{"compound": "Sr3GeO", "space_group": "Imma", "system": "CB electrons", "method": "HSE06+SOC", "peak relaxation-time-normalized power factor at 300 K [×10¹⁰ W/(m K² s)]": 4.5, "peak relaxation-time-normalized power factor at 600 K [×10¹⁰ W/(m K² s)]": 12, "peak relaxation-time-normalized power factor at 900 K [×10¹⁰ W/(m K² s)]": 20}